Calculations on Si at the (11-23)[1-100] symmetric tilt grain boundary in hcp Ru (substituting for Ru, 1.21 solute atoms per nm²) with LAK + Landauer transport (remark: the same calculation in r2SCAN missed its lab check on pure metals' clean boundaries; may not be converged) yield a specific resistance added to the clean boundary's of 0.022 fΩ m², a specific resistance of 0.679 fΩ m², a mean electron reflection probability of 54.3 % and a Landauer conductance per area of 0.7998 ×10¹⁵ S/m².
With PBEsol + Landauer transport, we obtain for Al_Ni at the Σ5(210)[001] STGB in NiAl (CsCl structure) (boundary loaded with 1.36 solute atoms per nm²) (remark: the same calculation in r2SCAN missed its lab check on pure metals' clean boundaries; may not be converged) a specific resistance added to the clean boundary's of 0.066 fΩ m², a specific resistance of 0.849 fΩ m², a mean electron reflection probability of 46.5 % and a Landauer conductance per area of 0.5473 ×10¹⁵ S/m².